Computed values

NbRuIr2 (P4/mmm), Ni_Ir, 1 in 16 by BEEF-vdW -> average DOS within approximately ±0.4 eV of the Fermi level 0.708 states/eV per atom
ScAgSn2Se4 (P2/m), V_Sn (q = 0) (site 1 of 2), 32-atom cell, from the pure elements by DFT-PBEsol -> ΔEf -0.39 eV
B2 VRu (Pm-3m), (110) surface, 8.4 Å film by rVV10 -> average DOS within approximately ±0.2 eV of the Fermi level 1.130 states/eV per atom
La2Ni3IrSn4 (C222), Ga substituting for Sn (site 2 of 3), 1 in 12 by hybrid DFT (HSE06) -> substitution energy E_sub 0.08 eV
ordered Ba0.5Sr0.25Ca0.25 (R3m), (11-20) face, 6.2 Å film by r²SCAN+SOC (remark: doubtful: the cells may differ in a second way, such as a distortion that only some of them made, so their differences needn't come from the stated change) -> average DOS within approximately ±0.2 eV of the Fermi level 1.804 states/eV per atom
V3CrAl2C2 (P3m1) by SevenNet-l3i5 (machine-learned potential) -> bulk modulus B0 167 GPa
BaAgZn2 (R3m), (11-20) face, 6.7 Å film by DFT-PBEsol -> average DOS within approximately ±0.2 eV of the Fermi level 0.487 states/eV per atom
Mg3La3AuIn2 (P31m) by DFT (r2SCAN) -> average DOS within approximately ±0.4 eV of the Fermi level 0.799 states/eV per atom
Al2O3 (aluminum(III) oxide) (P21/c), (001) face, 5.0 Å film by HSE12s -> theoretical E_gap 5.89 eV; vs measured: bulk Al2O3 (sapphire, R-3c): band gap = 8.86 eV (perpendicular orientation)
Ti5Au2Al (I4/mmm), (100) surface, 10.0 Å film by DFT (r2SCAN) -> mean nearest-neighbour distance 2.769 Å, geometric slab thickness excluding atomic radii 8.014 Å, shortest interatomic contact 2.695 Å
V2AlC MAX phase (P63/mmc), As substituting for Al, 1 in 8 by hybrid DFT (HSE06) -> average DOS within approximately ±0.4 eV of the Fermi level 0.404 states/eV per atom
LaZrSi (P4/nmm), (100) face, 10.6 Å film by DFT-PBEsol -> work function φ 3.16 eV
SnGe2Si7 (P1), neutral Si vacancy (site 2 of 7), 30-atom cell by MS0 (remark: doubtful: the moment doesn't fit the electron count, so bands are partly filled on this k-mesh) -> total spin moment per cell 0.889 Bohr magnetons, maximum site-projected spin moment 0.192 Bohr magnetons
YbPb (P4/mmm), (110) face, 7.5 Å film by HISS (remark: doubtful: it includes the strain energy of another functional's geometry) -> surface energy 0.57 J m-2
V3PN (Cmcm), (110) face, 8.8 Å film by DFT-PBEsol -> work function φ 3.97 eV
BaSrPdAl (R3m), (11-20) surface, 11.0 Å film by HSE03 -> theoretical E_gap 0.00 eV
AlSiCN (P3m1), (11-20) face, 6.2 Å film by hybrid DFT (HSE06) -> mean nearest-neighbour distance 1.773 Å, geometric slab thickness excluding atomic radii 4.692 Å, shortest interatomic contact 1.672 Å
CuMnSnSe4 (Imma), Sn_Mn (q = 0), 28-atom cell, from the pure elements by hybrid DFT (HSE06) (remark: doubtful: it includes the strain energy of another functional's geometry) -> ΔEf 1.53 eV
IrNiO4, (001) surface slab, about 10 Å thick (on the ordered crystal's own axes) by MS1 -> magnetization M 0.14 μB per atom
Y2RhAl4Ge2 (I4/mmm) by DFT (r2SCAN) -> theoretical E_gap 0.00 eV
ordered Sn0.6Si0.2Ge0.2 (Imm2) by DFT-PBEsol -> average DOS within approximately ±0.4 eV of the Fermi level 0.104 states/eV per atom, excess enthalpy over a mechanical mixture of Imm2 Sn3Si2 and Imm2 Sn3Ge2 1.873 meV per atom
Lu5ScIrO12 (P1) by hybrid DFT (HSE06) -> shear sound speed (polycrystalline) 2.877 km/s, Debye temperature from elastic wave velocities 411.3 K
A15 V3Ir, As_Ir, 1 in 8 by hybrid DFT (HSE06) -> average DOS within approximately ±0.4 eV of the Fermi level 0.509 states/eV per atom
CdGa2O4 (cadmium gallium oxide) (Ama2), Cl_O (site 1 of 3), 1 in 24 by DFT (LDA) (remark: doubtful: it includes the strain energy of another functional's geometry) -> substitution energy E_sub 1.73 eV
PtPdSn4 (P4/mmm), Ag substituting for Pt, 1 in 4 by DFT (r2SCAN) -> a-axis lattice constant 4.606 Å, c 6.513 Å, avg. dopant–NN distance (8 neighbors) 2.870 Å, lattice volume change on a per-atom basis 1.399 %
SrCaPd4Sn2 (P-6m2), In substituting for Sn, 1 in 8 by SevenNet-l3i5 (machine-learned potential) -> substitution energy E_sub 0.32 eV
Mn2Fe2PdNi5 (Pmmm) by DFT (r2SCAN) -> enthalpy of formation -0.12 eV/atom
Cs2PaF7 (C2/c), (001) face, 7.0 Å film by DFT (r2SCAN) -> mean nearest-neighbour distance 2.328 Å, geometric slab thickness excluding atomic radii 6.750 Å, shortest interatomic contact 2.115 Å
ordered WS1.5Te0.5 (Cm) by optB86b-vdW -> harmonic mean of the directional hole effective masses 0.902 mₑ
Ag2HgSiS4 (Pmn21) by hybrid DFT (HSE06) -> theoretical E_gap 1.73 eV
CdHg2Zn2S5 (R3m) by HSEsol+SOC -> theoretical E_gap 1.14 eV
ScV2Ga4 (I4/mmm), Ga_V (q = 0), 28-atom cell by DFT (r2SCAN) (remark: doubtful: the cells may be in different spin or electronic states, so their differences needn't come from the stated change) -> average DOS within approximately ±0.4 eV of the Fermi level 0.412 states/eV per atom, spin polarization around the Fermi energy -11.61 %, total spin moment per cell 1.195 Bohr magnetons, maximum site-projected spin moment 1.487 Bohr magnetons